DFT results

Calculations on the (100) surface of SrSi [Cmcm] (9.4 Å film) with rev-vdW-DF2 yield a density of states within about 0.2 eV of the Fermi level of 0.597 states/eV per atom.
Calculations on the (100) surface plane of Ni3AuIn2 [I4mm, no. 107] (5.8 Å slab) with DFT-PBEsol yield a density of states within about 0.2 eV of the Fermi level of 0.889 states/eV per atom.
With DFT-PBE, we obtain for the (110) surface plane of TiCu [P4/mmm, no. 123] (7.4 Å slab) a density of states within about 0.2 eV of the Fermi level of 1.513 states/eV per atom.
With DFT-PBEsol, we obtain for the (110) surface of TiCoCuAl [P4mm] (7.9 Å film) a density of states within about 0.2 eV of the Fermi level of 0.733 states/eV per atom.